Relaxed structures from a DFT study of F on C's site at the Si core of the basal 90° Shockley partial in SiC (P63mc)

They can include metastable forms and reference structures, such as a clean host or a free molecule. Learned potentials proposed many of the starting structures, and made any amorphous part.

The defect in the dipole's cell (C447FSi448, charge -1), relaxed in r2SCAN:
896
Lattice="19.5304 -20.1947 -1.4829 17.7455 20.1947 1.5496 0 0 12.3107" pbc="T T T"
C 7.011 -2.979 -0.084
Si 5.332 -2.253 -0.101
Si 26.324 -2.075 -0.093
C 19.102 -17.969 -0.025
Si 20.899 -17.345 -0.029
C 20.984 -15.451 -0.007
C 15.693 -15.418 -0.002
Si 17.464 -14.799 -0.001
Si 22.776 -14.827 -0.003
C 17.501 -12.905 0.017
C 22.815 -12.923 0.021
Si 15.739 -12.271 0.019
Si 21.042 -12.287 0.021
Si 26.389 -12.316 0.043
C 10.429 -10.414 0.029
C 15.737 -10.392 0.035
C 21.051 -10.393 0.039
C 26.399 -10.402 0.047
Si 13.963 -9.777 0.036
Si 19.273 -9.758 0.04
Si 24.619 -9.75 0.044
C 8.648 -7.95 0.008
C 29.973 -7.831 0.047
Si 10.42 -7.356 0.04
C 31.81 -5.315 0.028
Si 6.934 -4.852 -0.032
Si 28.201 -4.599 0.026
C 33.729 -2.807 0.002
C 28.235 -2.685 -0.009
Si 31.953 -2.148 -0.008
C 13.941 -7.898 0.052
C 19.25 -7.863 0.056
C 24.616 -7.838 0.054
Si 15.697 -7.256 0.059
Si 21.023 -7.229 0.057
Si 26.401 -7.181 0.054
C 10.412 -5.507 0.062
C 15.644 -5.373 0.081
C 20.967 -5.339 0.074
C 26.391 -5.271 0.052
Si 12.139 -4.818 0.083
Si 17.394 -4.725 0.083
Si 22.741 -4.693 0.075
C 12.083 -2.933 0.129
C 17.277 -2.833 0.104
C 22.623 -2.799 0.094
Si 15.483 -2.218 0.118
Si 20.802 -2.185 0.098
C 15.255 -0.333 0.146
C 20.583 -0.3 0.123
Si 18.778 0.325 0.119
Si 10.32 -2.407 0.155
Si 13.429 0.279 0.194
C 9.896 -0.574 0.451
C 8.309 -0.558 1.101
C 4.436 -2.875 1.45
Si 7.889 -2.391 1.442
F 27.028 -0.672 1.397
C 2.929 -0.318 1.417
C 29.588 -0.166 1.403
Si 4.757 0.293 1.368
C 4.937 2.183 1.432
Si 6.777 2.767 1.438
Si 18.245 -17.331 1.517
C 23.657 -15.472 1.532
C 18.33 -15.438 1.535
Si 14.846 -14.76 1.541
Si 20.111 -14.811 1.536
Si 7.767 -7.35 1.54
C 7.779 -5.494 1.522
C 31 -2.754 1.546
Si 2.711 -2.213 1.454
Si 34.664 -2.183 1.535
Si 29.199 -2.049 1.519
C 34.872 -0.289 1.505
Si 36.676 0.334 1.51
Si 31.386 0.397 1.468
C 31.589 2.288 1.523
Si 33.36 2.886 1.528
C 6.82 4.675 1.493
C 12.207 9.776 1.548
Si 10.43 10.437 1.54
C 15.799 12.311 1.531
C 21.099 12.285 1.536
Si 17.583 12.934 1.529
Si 22.871 12.888 1.537
Si 12.239 12.977 1.527
C 17.643 14.827 1.509
C 22.908 14.765 1.513
Si 14.093 15.489 1.507
Si 19.433 15.453 1.503
C 19.552 17.351 1.473
Si 17.807 17.997 1.477
C 14.865 -12.88 1.557
C 20.152 -12.913 1.557
C 25.488 -12.948 1.574
Si 13.094 -12.268 1.56
Si 18.384 -12.28 1.559
Si 23.712 -12.295 1.565
C 13.089 -10.401 1.573
C 18.389 -10.391 1.576
C 23.725 -10.391 1.579
Si 11.313 -9.805 1.571
Si 16.614 -9.761 1.578
Si 21.944 -9.752 1.579
Si 27.291 -9.748 1.589
C 11.302 -7.943 1.579
C 16.589 -7.872 1.595
C 21.931 -7.847 1.593
C 27.297 -7.824 1.592
Si 13.054 -7.296 1.593
Si 18.354 -7.239 1.598
Si 23.713 -7.201 1.593
Si 29.081 -7.175 1.588
C 13.019 -5.423 1.618
C 18.296 -5.352 1.617
C 23.677 -5.302 1.604
C 29.097 -5.253 1.58
Si 9.542 -4.917 1.602
Si 14.753 -4.751 1.625
Si 20.057 -4.71 1.617
Si 30.92 -4.657 1.567
Si 25.459 -4.609 1.583
C 19.938 -2.818 1.635
C 25.389 -2.691 1.569
Si 18.131 -2.2 1.642
Si 23.539 -2.136 1.606
C 23.336 -0.248 1.638
Si 21.476 0.348 1.637
C 10.51 2.085 1.647
C 15.94 2.203 1.644
C 21.255 2.236 1.634
Si 12.305 2.769 1.644
Si 17.704 2.838 1.632
Si 22.985 2.9 1.635
Si 28.191 3.025 1.554
C 12.237 4.672 1.601
C 17.615 4.728 1.607
C 22.92 4.779 1.616
C 28.18 4.872 1.564
Si 8.627 5.286 1.559
Si 14.021 5.332 1.6
Si 19.381 5.367 1.603
Si 24.67 5.426 1.598
Si 29.952 5.455 1.556
C 8.636 7.217 1.552
C 13.992 7.239 1.576
C 19.339 7.261 1.583
C 24.645 7.3 1.583
C 29.955 7.325 1.57
Si 12.204 7.864 1.567
Si 17.559 7.881 1.577
Si 22.871 7.894 1.582
Si 28.18 7.922 1.571
C 17.55 9.773 1.557
C 22.857 9.768 1.565
Si 15.776 10.409 1.55
Si 21.089 10.398 1.557
Si 26.397 10.38 1.57
C 9.557 -3.086 1.666
C 14.651 -2.858 1.654
Si 12.868 -2.26 1.677
C 17.923 -0.315 1.657
Si 16.11 0.31 1.674
C 26.454 2.329 1.667
C 12.577 -0.377 1.759
Si 10.706 0.186 1.89
Si 26.828 0.652 2.332
Si 7.491 0.207 2.748
C 5.618 -0.36 2.878
Si 20.9 -17.345 3.049
Si 6.934 -4.852 3.046
C 7.01 -2.979 2.994
Si 5.332 -2.253 2.976
C 32.239 -0.256 3.014
Si 2.069 0.322 2.965
Si 34.033 0.352 3.043
Si 28.969 0.62 2.99
C 7.685 2.104 2.968
C 2.24 2.213 2.987
Si 4.054 2.826 2.979
Si 5.93 5.332 3.033
C 14.974 14.843 3.048
C 20.288 14.809 3.047
Si 22.069 15.423 3.043
Si 16.775 15.468 3.044
C 16.893 17.365 3.021
C 19.104 -17.968 3.054
C 20.984 -15.451 3.071
C 15.697 -15.416 3.078
Si 17.467 -14.797 3.079
Si 22.776 -14.827 3.075
C 17.502 -12.904 3.096
C 22.815 -12.922 3.099
Si 15.74 -12.269 3.1
Si 21.042 -12.285 3.098
Si 26.388 -12.314 3.12
C 10.429 -10.412 3.107
C 15.738 -10.391 3.115
C 21.053 -10.39 3.114
C 26.398 -10.399 3.124
Si 13.964 -9.776 3.115
Si 19.274 -9.756 3.117
Si 24.62 -9.745 3.12
C 8.647 -7.95 3.086
C 13.941 -7.897 3.13
C 19.253 -7.859 3.133
C 24.617 -7.828 3.131
C 29.975 -7.832 3.127
Si 10.42 -7.356 3.118
Si 15.697 -7.256 3.137
Si 21.027 -7.224 3.135
Si 26.399 -7.167 3.127
C 10.412 -5.507 3.14
C 20.976 -5.332 3.15
C 31.814 -5.317 3.107
C 26.383 -5.242 3.132
Si 22.75 -4.679 3.144
Si 28.184 -4.572 3.113
C 33.737 -2.809 3.081
C 28.181 -2.607 3.099
Si 31.967 -2.145 3.07
C 34.208 2.244 3.065
C 29.069 2.467 3.093
Si 9.545 2.692 3.137
Si 30.808 2.984 3.077
C 9.528 4.625 3.116
C 14.936 4.711 3.144
C 20.277 4.741 3.147
C 25.552 4.832 3.143
C 30.833 4.848 3.093
Si 11.32 5.296 3.13
Si 16.71 5.354 3.14
Si 22.031 5.39 3.147
Si 27.306 5.471 3.109
C 11.311 7.219 3.108
C 16.671 7.253 3.118
C 21.994 7.275 3.125
C 27.296 7.331 3.111
Si 9.53 7.865 3.092
Si 14.885 7.874 3.112
Si 20.22 7.886 3.119
Si 25.52 7.913 3.118
C 9.537 9.785 3.08
C 14.882 9.773 3.092
C 20.207 9.771 3.099
C 25.511 9.775 3.11
Si 13.104 10.417 3.085
Si 18.438 10.406 3.092
Si 23.738 10.387 3.101
C 13.126 12.329 3.068
C 18.457 12.302 3.071
C 23.739 12.261 3.081
Si 14.918 12.947 3.066
Si 20.233 12.92 3.07
C 15.645 -5.373 3.159
Si 12.139 -4.818 3.161
Si 17.394 -4.725 3.159
C 12.083 -2.933 3.207
C 17.278 -2.833 3.179
C 22.644 -2.78 3.155
Si 10.32 -2.407 3.233
Si 15.483 -2.218 3.194
Si 20.813 -2.182 3.166
Si 26.227 -2.069 3.178
C 15.255 -0.333 3.221
C 20.61 -0.297 3.177
Si 18.789 0.325 3.183
C 13.246 2.171 3.195
C 18.609 2.217 3.172
C 23.868 2.273 3.184
Si 15.021 2.818 3.177
Si 20.362 2.852 3.169
Si 25.569 2.976 3.195
Si 13.429 0.279 3.27
Si 24.061 0.382 3.259
C 9.896 -0.574 3.529
C 25.813 -0.221 3.521
C 8.308 -0.558 4.178
Si 4.756 0.293 4.446
C 4.436 -2.874 4.527
Si 7.889 -2.391 4.519
Si 2.711 -2.213 4.532
C 2.928 -0.317 4.495
C 29.68 -0.189 4.497
C 4.937 2.183 4.51
Si 6.777 2.767 4.516
C 18.003 19.893 4.531
Si 18.247 -17.331 4.598
C 23.657 -15.472 4.61
C 18.331 -15.439 4.614
Si 14.836 -14.772 4.619
Si 20.111 -14.811 4.614
C 14.859 -12.889 4.634
C 20.152 -12.912 4.634
Si 13.092 -12.268 4.639
Si 18.384 -12.28 4.637
Si 23.712 -12.294 4.642
Si 11.313 -9.805 4.649
Si 7.767 -7.35 4.618
C 7.779 -5.493 4.6
Si 30.925 -4.659 4.644
C 31.006 -2.759 4.622
Si 34.668 -2.183 4.614
Si 29.216 -2.05 4.601
C 34.879 -0.288 4.588
Si 36.68 0.335 4.591
Si 31.448 0.393 4.563
C 31.607 2.286 4.609
Si 33.372 2.889 4.612
Si 28.185 3.042 4.641
C 6.82 4.675 4.571
C 28.183 4.886 4.643
Si 8.626 5.287 4.637
Si 29.955 5.462 4.635
C 8.636 7.218 4.63
C 29.957 7.33 4.648
Si 12.204 7.864 4.645
C 12.207 9.776 4.626
C 17.55 9.773 4.634
C 22.857 9.769 4.643
Si 10.43 10.437 4.619
Si 15.776 10.409 4.628
Si 21.089 10.399 4.635
Si 26.397 10.381 4.648
C 15.799 12.311 4.608
C 21.099 12.286 4.613
Si 17.583 12.934 4.606
Si 22.871 12.888 4.615
Si 12.241 12.976 4.605
C 17.643 14.826 4.586
C 22.908 14.765 4.591
Si 14.097 15.488 4.585
Si 19.433 15.454 4.581
C 19.553 17.351 4.551
Si 17.807 17.997 4.554
C 25.488 -12.947 4.652
C 13.089 -10.401 4.651
C 18.389 -10.391 4.653
C 23.725 -10.39 4.655
Si 16.615 -9.761 4.657
Si 21.943 -9.753 4.657
Si 27.291 -9.745 4.664
C 11.302 -7.943 4.657
C 16.589 -7.871 4.673
C 21.928 -7.85 4.671
C 27.296 -7.818 4.665
Si 13.054 -7.296 4.671
Si 18.354 -7.239 4.675
Si 23.708 -7.206 4.672
Si 29.08 -7.171 4.662
C 13.019 -5.422 4.696
C 18.297 -5.352 4.693
C 23.665 -5.309 4.685
C 29.096 -5.24 4.653
Si 9.542 -4.917 4.68
Si 14.753 -4.75 4.702
Si 20.059 -4.709 4.692
Si 25.446 -4.643 4.687
C 9.557 -3.086 4.743
C 14.651 -2.858 4.731
C 19.941 -2.816 4.705
C 25.349 -2.75 4.717
Si 18.132 -2.199 4.715
Si 23.49 -2.153 4.716
C 17.928 -0.314 4.725
Si 16.112 0.31 4.746
Si 21.421 0.339 4.74
C 10.51 2.085 4.724
C 15.939 2.203 4.72
C 21.248 2.232 4.714
C 26.449 2.391 4.733
Si 12.304 2.769 4.721
Si 17.703 2.838 4.708
Si 22.987 2.88 4.719
C 12.237 4.672 4.678
C 17.614 4.727 4.683
C 22.92 4.766 4.689
Si 14.021 5.332 4.677
Si 19.38 5.366 4.68
Si 24.665 5.43 4.683
C 13.992 7.239 4.654
C 19.339 7.26 4.66
C 24.643 7.302 4.66
Si 17.559 7.881 4.654
Si 22.869 7.896 4.66
Si 28.18 7.924 4.651
Si 12.868 -2.26 4.755
C 12.577 -0.377 4.836
C 23.21 -0.274 4.773
Si 10.706 0.186 4.967
Si 26.63 0.542 5.055
Si 7.491 0.207 5.826
C 5.618 -0.36 5.956
Si 2.069 0.322 6.045
Si 28.84 0.553 5.961
C 7.685 2.104 6.045
C 19.103 -17.969 6.135
Si 20.9 -17.345 6.128
C 20.984 -15.451 6.149
Si 6.934 -4.852 6.124
C 7.01 -2.979 6.072
Si 5.332 -2.253 6.054
C 32.254 -0.261 6.109
Si 34.041 0.351 6.131
C 2.24 2.213 6.066
C 34.213 2.243 6.148
Si 4.054 2.826 6.057
Si 5.93 5.332 6.111
C 13.128 12.328 6.146
C 18.457 12.301 6.149
Si 14.919 12.946 6.144
Si 20.233 12.92 6.148
C 14.976 14.842 6.126
C 20.288 14.809 6.125
Si 22.069 15.423 6.121
Si 16.777 15.467 6.122
C 16.895 17.365 6.099
C 15.69 -15.422 6.154
Si 17.462 -14.8 6.156
Si 22.776 -14.827 6.153
C 17.5 -12.906 6.172
C 22.815 -12.923 6.176
Si 15.736 -12.274 6.177
Si 21.042 -12.286 6.176
Si 26.388 -12.315 6.197
C 10.429 -10.414 6.186
C 15.737 -10.394 6.191
C 21.052 -10.391 6.192
C 26.399 -10.4 6.2
Si 13.963 -9.777 6.193
Si 19.273 -9.758 6.195
Si 24.619 -9.748 6.198
C 8.648 -7.951 6.163
C 13.941 -7.898 6.208
C 19.25 -7.862 6.211
C 24.615 -7.833 6.208
C 29.974 -7.829 6.202
Si 10.42 -7.357 6.195
Si 15.697 -7.256 6.215
Si 21.023 -7.229 6.213
Si 26.401 -7.179 6.208
C 10.412 -5.507 6.218
C 15.645 -5.372 6.236
C 20.967 -5.339 6.229
C 26.384 -5.263 6.216
C 31.814 -5.318 6.185
Si 12.139 -4.818 6.238
Si 17.394 -4.725 6.236
Si 22.738 -4.693 6.23
Si 28.179 -4.576 6.188
C 22.614 -2.801 6.248
C 33.738 -2.812 6.159
C 28.17 -2.601 6.165
Si 31.969 -2.149 6.152
C 29.018 2.404 6.156
Si 9.545 2.692 6.215
Si 20.356 2.853 6.247
Si 30.774 2.95 6.152
C 9.528 4.625 6.194
C 14.935 4.71 6.222
C 20.274 4.741 6.223
C 25.545 4.834 6.223
C 30.816 4.824 6.168
Si 11.321 5.296 6.208
Si 16.71 5.354 6.217
Si 22.03 5.384 6.223
Si 27.3 5.471 6.189
C 11.311 7.219 6.186
C 16.671 7.253 6.196
C 21.995 7.271 6.201
C 27.294 7.332 6.189
Si 9.53 7.865 6.169
Si 14.885 7.873 6.19
Si 20.22 7.885 6.196
Si 25.519 7.913 6.198
C 9.536 9.786 6.157
C 14.882 9.773 6.17
C 20.207 9.77 6.176
C 25.51 9.775 6.187
Si 13.105 10.417 6.163
Si 18.438 10.405 6.17
Si 23.738 10.388 6.179
C 23.739 12.262 6.159
C 12.084 -2.933 6.284
C 17.279 -2.832 6.254
Si 10.32 -2.407 6.311
Si 15.484 -2.217 6.27
Si 20.792 -2.185 6.252
Si 26.215 -2.077 6.272
C 15.256 -0.332 6.296
C 20.562 -0.302 6.269
Si 13.429 0.279 6.346
Si 18.766 0.324 6.267
Si 24.036 0.366 6.339
C 13.245 2.171 6.272
C 18.602 2.217 6.25
C 23.866 2.262 6.261
Si 15.02 2.818 6.254
Si 25.572 2.968 6.27
C 25.826 -0.223 6.512
C 9.897 -0.574 6.606
C 8.309 -0.558 7.256
C 29.61 -0.194 7.529
Si 4.757 0.293 7.524
C 4.436 -2.875 7.605
Si 7.89 -2.391 7.597
Si 2.711 -2.213 7.61
C 2.929 -0.318 7.574
Si 31.399 0.387 7.625
C 4.937 2.183 7.587
Si 6.777 2.767 7.594
C 6.82 4.675 7.648
C 19.553 17.351 7.629
Si 17.808 17.997 7.633
C 18.003 19.893 7.613
Si 18.239 -17.334 7.675
C 23.657 -15.473 7.688
C 18.327 -15.441 7.691
Si 14.828 -14.777 7.696
Si 20.108 -14.813 7.692
C 14.856 -12.893 7.712
C 20.15 -12.914 7.711
C 25.488 -12.948 7.729
Si 13.09 -12.273 7.716
Si 18.382 -12.282 7.714
Si 23.712 -12.296 7.72
C 13.088 -10.405 7.728
C 18.388 -10.394 7.73
C 23.724 -10.393 7.733
Si 11.313 -9.807 7.727
Si 16.613 -9.763 7.733
Si 21.942 -9.756 7.734
Si 27.292 -9.752 7.741
C 11.302 -7.944 7.735
C 21.925 -7.854 7.749
C 27.298 -7.831 7.742
Si 7.767 -7.35 7.696
Si 13.054 -7.297 7.749
Si 29.08 -7.175 7.738
C 7.779 -5.494 7.678
C 29.093 -5.243 7.727
Si 30.921 -4.66 7.72
C 30.996 -2.76 7.696
Si 34.667 -2.184 7.693
Si 29.197 -2.054 7.678
C 34.875 -0.29 7.676
Si 36.678 0.334 7.674
C 31.587 2.277 7.682
Si 33.358 2.883 7.687
Si 28.16 3.017 7.711
C 28.176 4.87 7.715
Si 8.627 5.286 7.714
Si 29.945 5.451 7.711
C 8.636 7.217 7.707
C 13.992 7.239 7.732
C 19.338 7.261 7.737
C 24.641 7.303 7.739
C 29.954 7.323 7.724
Si 12.204 7.864 7.722
Si 17.559 7.881 7.732
Si 22.869 7.897 7.736
Si 28.178 7.921 7.73
C 12.207 9.776 7.704
C 17.55 9.773 7.712
C 22.856 9.77 7.719
Si 10.429 10.437 7.695
Si 15.776 10.409 7.706
Si 21.089 10.399 7.712
Si 26.397 10.379 7.726
C 15.8 12.311 7.686
C 21.099 12.286 7.691
Si 17.583 12.933 7.684
Si 22.871 12.888 7.693
Si 12.241 12.975 7.683
C 17.644 14.826 7.664
C 22.908 14.765 7.669
Si 14.098 15.486 7.663
Si 19.433 15.453 7.659
C 16.587 -7.873 7.75
Si 18.352 -7.241 7.753
Si 23.705 -7.214 7.752
C 13.019 -5.422 7.773
C 18.293 -5.354 7.771
C 23.66 -5.319 7.765
Si 9.542 -4.917 7.758
Si 14.753 -4.75 7.779
Si 20.053 -4.713 7.772
Si 25.442 -4.658 7.764
C 9.557 -3.087 7.821
C 14.652 -2.857 7.809
C 19.929 -2.821 7.788
C 25.337 -2.768 7.781
Si 12.869 -2.259 7.832
Si 18.125 -2.199 7.796
Si 23.476 -2.161 7.795
C 17.912 -0.314 7.809
C 23.181 -0.284 7.84
Si 16.105 0.31 7.827
Si 21.4 0.337 7.813
C 10.51 2.085 7.802
C 15.936 2.203 7.798
C 21.242 2.232 7.788
C 26.426 2.385 7.807
Si 12.305 2.769 7.799
Si 17.7 2.838 7.786
Si 22.985 2.877 7.796
C 12.237 4.672 7.756
C 17.613 4.728 7.761
C 22.917 4.764 7.763
Si 14.021 5.332 7.755
Si 19.379 5.367 7.758
Si 24.662 5.428 7.763
C 12.579 -0.377 7.914
Si 10.706 0.186 8.045
Si 26.588 0.536 8.111
Si 7.491 0.207 8.903
C 5.619 -0.36 9.034
Si 28.784 0.547 9.02
C 7.011 -2.979 9.149
Si 5.332 -2.253 9.132
Si 2.07 0.321 9.123
C 7.685 2.104 9.123
C 2.24 2.213 9.144
Si 4.054 2.826 9.135
C 19.101 -17.97 9.209
Si 20.898 -17.346 9.205
C 20.983 -15.452 9.226
C 15.685 -15.425 9.232
Si 17.459 -14.802 9.233
Si 22.775 -14.828 9.23
C 8.648 -7.951 9.241
Si 6.934 -4.852 9.202
C 33.733 -2.808 9.234
C 28.156 -2.617 9.237
Si 31.958 -2.15 9.227
C 32.204 -0.259 9.186
Si 34.013 0.35 9.209
C 34.199 2.24 9.225
C 29.003 2.393 9.223
Si 30.754 2.942 9.224
C 30.809 4.817 9.244
Si 5.93 5.331 9.188
Si 9.531 7.863 9.247
C 9.538 9.782 9.234
C 14.882 9.772 9.247
Si 13.105 10.416 9.24
Si 18.437 10.406 9.248
C 13.128 12.327 9.224
C 18.457 12.302 9.227
C 23.739 12.26 9.237
Si 14.919 12.946 9.222
Si 20.233 12.92 9.226
C 14.976 14.842 9.205
C 20.288 14.809 9.203
Si 22.069 15.423 9.199
Si 16.776 15.467 9.2
C 16.895 17.365 9.177
C 17.498 -12.908 9.25
C 22.814 -12.924 9.254
Si 15.735 -12.276 9.253
Si 21.041 -12.288 9.253
Si 26.389 -12.317 9.275
C 10.429 -10.416 9.262
C 15.736 -10.395 9.269
C 21.051 -10.395 9.269
C 26.399 -10.403 9.278
Si 13.963 -9.778 9.27
Si 19.272 -9.76 9.272
Si 24.618 -9.753 9.276
C 13.941 -7.899 9.286
C 19.248 -7.864 9.288
C 24.613 -7.841 9.286
C 29.975 -7.835 9.276
Si 10.42 -7.357 9.273
Si 15.696 -7.257 9.292
Si 21.02 -7.233 9.291
Si 26.401 -7.192 9.283
C 10.412 -5.507 9.295
C 15.644 -5.373 9.314
C 20.963 -5.342 9.307
C 26.385 -5.287 9.285
C 31.813 -5.319 9.26
Si 12.139 -4.818 9.316
Si 17.393 -4.725 9.315
Si 22.735 -4.699 9.311
Si 28.174 -4.586 9.265
C 17.277 -2.833 9.336
C 22.606 -2.805 9.327
Si 20.788 -2.185 9.33
Si 26.181 -2.095 9.334
C 20.555 -0.302 9.348
Si 18.763 0.323 9.347
C 18.6 2.217 9.328
C 23.854 2.261 9.336
Si 9.545 2.692 9.293
Si 15.02 2.818 9.333
Si 20.354 2.853 9.323
C 9.528 4.625 9.271
C 14.936 4.71 9.3
C 20.274 4.742 9.301
C 25.54 4.827 9.299
Si 11.321 5.296 9.285
Si 16.71 5.354 9.296
Si 22.03 5.39 9.296
Si 27.295 5.457 9.266
C 11.311 7.218 9.263
C 16.671 7.253 9.274
C 21.994 7.275 9.276
C 27.294 7.324 9.266
Si 14.885 7.873 9.268
Si 20.219 7.887 9.273
Si 25.52 7.908 9.276
C 20.206 9.771 9.254
C 25.511 9.772 9.266
Si 23.738 10.386 9.256
C 12.084 -2.932 9.362
Si 10.32 -2.407 9.388
Si 15.483 -2.217 9.35
C 15.255 -0.332 9.378
Si 13.429 0.279 9.426
Si 24.01 0.359 9.391
C 13.245 2.171 9.351
Si 25.575 2.948 9.361
C 25.756 -0.26 9.547
C 9.897 -0.574 9.684
C 8.309 -0.558 10.333
C 29.51 -0.181 10.625
Si 4.757 0.293 10.601
Si 18.24 -17.333 10.75
C 4.436 -2.875 10.683
Si 7.89 -2.391 10.675
Si 2.711 -2.213 10.688
C 2.93 -0.318 10.651
C 34.868 -0.29 10.745
Si 36.674 0.334 10.747
Si 31.341 0.392 10.709
C 4.938 2.183 10.665
Si 6.777 2.767 10.671
C 6.82 4.674 10.726
C 17.643 14.826 10.742
C 22.908 14.765 10.746
Si 14.095 15.488 10.739
Si 19.433 15.453 10.737
C 19.553 17.35 10.707
Si 17.808 17.997 10.711
C 18.004 19.892 10.691
C 23.657 -15.473 10.765
C 18.328 -15.441 10.767
Si 14.829 -14.777 10.774
Si 20.109 -14.812 10.769
C 14.857 -12.892 10.79
C 20.151 -12.914 10.789
C 25.488 -12.948 10.807
Si 13.09 -12.272 10.791
Si 18.383 -12.282 10.791
Si 23.712 -12.297 10.798
C 13.088 -10.404 10.805
C 18.389 -10.393 10.808
C 23.724 -10.394 10.812
Si 11.313 -9.807 10.803
Si 16.614 -9.762 10.81
Si 21.939 -9.759 10.812
Si 27.291 -9.752 10.821
C 11.302 -7.944 10.812
C 16.588 -7.873 10.828
C 21.92 -7.862 10.826
C 27.297 -7.831 10.823
Si 7.767 -7.35 10.773
Si 13.054 -7.297 10.826
Si 18.352 -7.241 10.831
Si 23.699 -7.224 10.829
Si 29.081 -7.18 10.812
C 7.779 -5.494 10.755
C 18.294 -5.354 10.85
C 23.648 -5.342 10.843
C 29.098 -5.261 10.796
Si 9.542 -4.917 10.835
Si 25.431 -4.693 10.825
Si 30.919 -4.659 10.794
C 25.308 -2.847 10.809
C 30.997 -2.756 10.766
Si 34.662 -2.184 10.769
Si 29.19 -2.065 10.752
C 31.571 2.277 10.758
Si 33.347 2.879 10.764
Si 28.127 2.986 10.779
C 12.237 4.671 10.834
C 17.615 4.728 10.84
C 22.915 4.78 10.836
C 28.174 4.855 10.792
Si 8.627 5.286 10.792
Si 14.022 5.331 10.833
Si 19.381 5.367 10.836
Si 24.67 5.42 10.84
Si 29.938 5.443 10.788
C 8.637 7.216 10.785
C 13.993 7.239 10.809
C 19.339 7.261 10.815
C 24.645 7.297 10.821
C 29.953 7.318 10.801
Si 12.205 7.863 10.8
Si 17.559 7.881 10.81
Si 22.871 7.893 10.815
Si 28.179 7.918 10.805
C 12.208 9.775 10.781
C 17.55 9.773 10.79
C 22.857 9.767 10.798
Si 10.43 10.434 10.771
Si 15.776 10.409 10.784
Si 21.089 10.398 10.79
Si 26.397 10.379 10.803
C 15.799 12.311 10.764
C 21.099 12.285 10.769
Si 17.583 12.934 10.762
Si 22.871 12.887 10.77
Si 12.24 12.974 10.759
C 13.019 -5.423 10.851
Si 14.753 -4.751 10.858
Si 20.055 -4.712 10.851
C 9.557 -3.087 10.898
C 14.651 -2.858 10.888
C 19.933 -2.819 10.871
Si 12.868 -2.259 10.91
Si 18.128 -2.199 10.877
Si 23.486 -2.166 10.865
C 17.92 -0.314 10.893
C 23.175 -0.283 10.907
Si 16.108 0.31 10.908
Si 21.406 0.336 10.888
C 10.51 2.085 10.88
C 15.938 2.203 10.877
C 21.241 2.233 10.864
C 26.425 2.327 10.865
Si 12.305 2.769 10.877
Si 17.702 2.838 10.866
Si 22.975 2.9 10.859
C 12.577 -0.377 10.993
Si 10.706 0.186 11.123
Si 26.34 0.24 11.348
Si 7.491 0.207 11.981
C 5.619 -0.36 12.111
C 32.206 -0.258 12.246
Si 2.069 0.321 12.198
Si 28.693 0.55 12.156
C 7.685 2.104 12.201
C 2.24 2.213 12.22
Si 4.054 2.826 12.212
Si 34.013 0.35 12.276
C 34.201 2.241 12.297
C 28.994 2.395 12.305
Si 30.748 2.94 12.301
C 9.528 4.625 12.349
C 30.809 4.818 12.324
Si 5.93 5.331 12.266
Si 27.303 5.458 12.337
C 11.311 7.218 12.341
C 27.296 7.325 12.344
Si 9.531 7.864 12.325
Si 14.885 7.873 12.345
C 9.538 9.783 12.312
C 14.882 9.773 12.325
C 20.207 9.77 12.332
C 25.512 9.773 12.343
Si 13.104 10.417 12.318
Si 18.438 10.406 12.325
Si 23.739 10.386 12.334
C 13.126 12.328 12.302
C 18.457 12.302 12.305
C 23.739 12.26 12.314
Si 14.918 12.947 12.3
Si 20.233 12.919 12.303
C 14.974 14.843 12.282
C 20.288 14.809 12.28
Si 22.069 15.423 12.276
Si 16.775 15.468 12.277
C 16.891 17.365 12.255
Si 24.112 0.48 12.355
C 13.246 2.171 12.428
C 18.606 2.218 12.408
C 23.836 2.336 12.405
Si 9.545 2.692 12.37
Si 15.021 2.818 12.411
Si 20.361 2.853 12.401
Si 25.59 2.923 12.386
C 14.936 4.71 12.378
C 20.276 4.742 12.38
C 25.558 4.81 12.386
Si 11.321 5.296 12.363
Si 16.711 5.354 12.374
Si 22.032 5.388 12.377
C 16.671 7.253 12.352
C 21.995 7.274 12.357
Si 20.22 7.886 12.351
Si 25.522 7.91 12.352
C 18.003 19.893 13.765
